Simulation summary

formula & system & method & Bader charge of Ir (ground state) [e] & Bader charge of Ir (with the core hole, counting its charge) [e] \\
\hline
adsorbate-free Ir (111) facet & surface Ir atom (bonded to 9 Ir, and to 2 C of the adsorbate; 0.1 Å above the adsorbate-free surface's top heavy atom; one of 2 alike) beside intact adsorbed pyridine, θ = 0.98 nm⁻² & r²SCAN on r²SCAN+rVV10 geometries & 0.04 & -0.11 \\